DFT-r2SCAN predicts that a neutral vacant boron site in cubic Ta2Fe6B (tantalum iron boride) (space group Fm-3m) (calculated in a cell of 36 atoms) (remark: doubtful) has a total magnetization of the cell of 30.46 Bohr magnetons. r2SCAN+rVV10 gives a phosphorus-for-sulfur substitution in monoclinic FeSSe (space group P21/c) (substituted fraction x = 1/8) a total magnetization of the cell of 1 Bohr magnetons and a maximum local spin moment of 0.600 Bohr magnetons. SCAN+rVV10 predicts that a tantalum-for-copper substitution (site 2 of 2) in kesterite Cu2GeTe4Zn (substituted fraction x = 1/8) (remark: doubtful: the moment doesn't fit the electron count, so bands are partly filled on this k-mesh) has a total magnetization of the cell of 0.700 Bohr magnetons and a maximum local spin moment of 0.485 Bohr magnetons. r2SCAN+rVV10 gives a neutral native bromine interstitial in hexagonal SnBr2 (tin bromide) (space group P63/m) (calculated in a cell of 36 atoms) a total magnetization of the cell of 1 Bohr magnetons and a maximum local spin moment of 0.263 Bohr magnetons. DFT-PBEsol gives a carbon-for-oxygen substitution (next to 2 Zr) in Ruddlesden-Popper Ba2O4Zr (space group I4/mmm) (substituted fraction x = 1/20) a total magnetization of the cell of 2 Bohr magnetons. rMS-RPBEl predicts that P substituting for S (site 3 of 8) in Mg2HgZn5S8 (space group P3m1) (1 in 24) (remark: doubtful) has a total magnetization of the cell of 0.215 Bohr magnetons and a maximum local spin moment of 0.046 Bohr magnetons. DFT-PBEsol predicts that Zr substituting for Nb (4-fold site) in NaNb3O8 (space group Pmmn) (1 in 12) has a total magnetization of the cell of 1 Bohr magnetons and a maximum local spin moment of 0.233 Bohr magnetons. HLE16 predicts that a phosphorus-for-sulfur substitution in orthorhombic ordered MgS0.2Se0.8 (space group Immm) (substituted fraction x = 1/7) has a total magnetization of the cell of 0.976 Bohr magnetons and a maximum local spin moment of 0.359 Bohr magnetons. BEEF-vdW predicts that an indium-for-cadmium substitution (next to 3 S and 1 Te) in trigonal Cd3Mg3STe5 (space group P3m1) (substituted fraction x = 1/12) (remark: doubtful: the moment doesn't fit the electron count, so bands are partly filled on this k-mesh) has a total magnetization of the cell of 0.556 Bohr magnetons and a maximum local spin moment of 0.126 Bohr magnetons. MS0 gives a molybdenum-for-copper substitution in 3R β-CCuNS (substituted fraction x = 1/8) a total magnetization of the cell of 0.999 Bohr magnetons and a maximum local spin moment of 0.520 Bohr magnetons. DFT-PBEsol predicts that W substituting for Ta in Ba2BiTaO6 (space group R-3) (1 in 4) has a total magnetization of the cell of 0.998 Bohr magnetons and a maximum local spin moment of 0.572 Bohr magnetons. DFT-r2SCAN predicts that a neutral vacant gallium site in orthorhombic ordered Ba0.5Sr0.5Ga2O4 (space group Imm2) (calculated in a cell of 28 atoms) has a total magnetization of the cell of 3 Bohr magnetons and a maximum local spin moment of 0.725 Bohr magnetons. TASK predicts that a magnesium-for-tungsten substitution in tetragonal BaO4W (x_Mg = 25%) has a total magnetization of the cell of 4 Bohr magnetons and a maximum local spin moment of 0.799 Bohr magnetons. BEEF-vdW predicts that a selenium-for-chlorine substitution (1-fold site) in tetragonal Cl10K4ORu2 (space group I4/mmm) (substituted fraction x = 1/20) has a total magnetization of the cell of 1 Bohr magnetons and a maximum local spin moment of 0.788 Bohr magnetons. DFT-PBEsol gives an oxygen-for-fluorine substitution (site 4 of 6) in triclinic BCrF6In (space group P1) (x_O = 4.17%) a total magnetization of the cell of 15 Bohr magnetons and a maximum local spin moment of 3.046 Bohr magnetons. DFT-PBEsol predicts that an iron-for-cobalt substitution in tetragonal Ta-Nb-Ru-Co compound TaNbRu5Co (space group P4/mmm) (substituted fraction x = 1/4) (remark: doubtful) has a total magnetization of the cell of 1.096 Bohr magnetons. DFT-r2SCAN gives a neutral cobalt antisite on the tungsten site in orthorhombic W-Rh-Co compound WRh2Co (space group Ama2) (calculated in a cell of 32 atoms) (remark: doubtful) a total magnetization of the cell of 14.34 Bohr magnetons. DD-r2SCANH gives a cobalt-for-copper substitution in tetragonal Be2CuGaSe4 (beryllium copper gallium selenide) (space group I-42m) (substituted fraction x = 1/4) a total magnetization of the cell of 2 Bohr magnetons and a maximum local spin moment of 1.923 Bohr magnetons. WC gives a silicon-for-gallium substitution (site 3 of 3) in tetragonal Ga5AlP6 (gallium aluminum phosphide) (space group P-4m2) (substituted fraction x = 1/20) (remark: doubtful) a total magnetization of the cell of 0.360 Bohr magnetons and a maximum local spin moment of 0.032 Bohr magnetons. DFT-r2SCAN predicts that a silver-for-magnesium substitution in orthorhombic MgF2 (magnesium fluoride) (space group Pbcn) (substituted fraction x = 1/8) has a total magnetization of the cell of 0.999 Bohr magnetons and a maximum local spin moment of 0.649 Bohr magnetons. N12 predicts that a tellurium-for-chlorine substitution (site 2 of 2) in monoclinic AuCl2IRb4 (space group P2/m) (substituted fraction x = 1/8) has a total magnetization of the cell of 1.003 Bohr magnetons. DSH predicts that a cadmium-for-boron substitution in zincblende BP (substituted fraction x = 1/27) (remark: doubtful) has a total magnetization of the cell of 0.250 Bohr magnetons and a maximum local spin moment of 0.024 Bohr magnetons. DFT-PBEsol predicts that a neutral vacant indium site (site 1 of 2) in orthorhombic ordered In0.5Al0.5N (space group Pmn21) (calculated in a cell of 32 atoms) (remark: doubtful: the moment doesn't fit the electron count, so bands are partly filled on this k-mesh) has a total magnetization of the cell of 2.874 Bohr magnetons and a maximum local spin moment of 0.532 Bohr magnetons. r2SCAN+rVV10 gives As substituting for P in H2MnP2O7 (space group C2/c) (1 in 8) a total magnetization of the cell of 20 Bohr magnetons and a maximum local spin moment of 4.373 Bohr magnetons. DFT-r2SCAN gives a neutral native aluminum interstitial in orthorhombic ordered Sc0.5Al0.5N (space group Pmc21) (calculated in a cell of 32 atoms) (remark: doubtful: the moment doesn't fit the electron count, so bands are partly filled on this k-mesh) a total magnetization of the cell of 0.505 Bohr magnetons and a maximum local spin moment of 0.065 Bohr magnetons. DFT-r2SCAN predicts that K substituting for Bi in rhombohedral BiFeO3 (space group R3c) (1 in 8) has a total magnetization of the cell of 2 Bohr magnetons and a maximum local spin moment of 3.753 Bohr magnetons. DFT-r2SCAN gives a germanium-for-phosphorus substitution in trigonal CrLaO8P2 (space group P-3) (substituted fraction x = 1/6) a total magnetization of the cell of 8 Bohr magnetons and a maximum local spin moment of 2.370 Bohr magnetons. vdW-DF-cx predicts that a neutral vacant cerium site in hexagonal CeNiAs (cerium nickel arsenide) (space group P-6m2) (calculated in a cell of 24 atoms) has a total magnetization of the cell of 2.847 Bohr magnetons and a maximum local spin moment of 0.424 Bohr magnetons. DFT-r2SCAN gives a neutral vacant lutetium site in cubic LuF3 (lutetium fluoride) (space group Pm-3m) (calculated in a cell of 32 atoms) a total magnetization of the cell of 3 Bohr magnetons and a maximum local spin moment of 0.472 Bohr magnetons. DFT-r2SCAN predicts that Ge substituting for Ga in MnCuGa (space group P-62m) (1 in 9) (remark: doubtful) has a total magnetization of the cell of 31.2 Bohr magnetons. DFT-PBEsol gives Li substituting for Si (site 1 of 2) in FeSi2 (space group Cmce) (1 in 16) a total magnetization of the cell of 1.001 Bohr magnetons and a maximum local spin moment of 0.443 Bohr magnetons. TASK gives a cobalt-for-nickel substitution in triclinic AsBiNiO5 (space group P-1) (substituted fraction x = 1/4) a total magnetization of the cell of 9.005 Bohr magnetons and a maximum local spin moment of 2.753 Bohr magnetons.